DFT results

According to HLE16, CdSnSeO6 (#149) has a theoretical band gap of 1.9 eV.
At the HSE06 hybrid DFT level, K6B2SbAsP2 (#1) shows a theoretical band gap of 2.1 eV.
According to PBEsol+DMFT, YRhNiIn (#44) has a theoretical band gap of 0.0 eV.
At the HSE06+D3(BJ) level, W2MoS6 (#8) (under biaxial strain of -1.2% in the (001) plane) shows a theoretical band gap of 1.2 eV.
According to HSEsol, TiCuGeSi (P4/nmm) has a theoretical band gap of 0.0 eV.
According to B1WC, GaAl2P3 (#31) has a theoretical band gap of 2.3 eV.
At the HSE06 hybrid DFT level, Be2Zn3CdSe2Te4 (C2) (+2% uniaxial strain along [100], other dimensions held) shows a theoretical band gap of 2.1 eV.
According to HSE06 hybrid DFT, Ga2SSe2 (#109) has a theoretical band gap of 2.8 eV.
At the M06-SX level, AlBN2 (#160) (external pressure of 6 GPa) shows a theoretical band gap of 4.5 eV.
According to vdW-DF2, AlB3N3Sb (#8) has a theoretical band gap of 0.0 eV.
According to HSE06 hybrid DFT, La4Pd3O8 (I4/mmm) has a theoretical band gap of 0.0 eV.
According to r2SCAN meta-GGA, Li3CaRu2Ga6 (R3m) has a theoretical band gap of 0.0 eV.